Calculated properties

* diamond cubic Si, Pt substitutional neighboring F at an interstitial site (Pt_Si–F_i), charge 0, spin 1/2, about Cs symmetry, nucleus: Si with 4 Si at 2.34 to 2.37 Å, 4.02 Å from the atom with the most spin, mean of 2 alike: DD-PBE0 on HSE06 geometries (remark: sensitive to the k-mesh; the isotropic part lacks core polarization) ²⁹Si a_iso -14.7 MHz, b(²⁹Si) (A∥ = a + 2b) -3.13 MHz